Computed values

| formula | space group | system | method | strain energy per atom [meV per atom] | mean in-plane stress σ_∥ (positive = tensile) [GPa] |
|---|---|---|---|---|---|
| monoclinic AlGaAs2 | Cm, no. 8 | biaxially strained by +1.6% in the (100) plane | PET-MAD-S 1.6 (machine-learned potential) | 5.688 | 2.419 |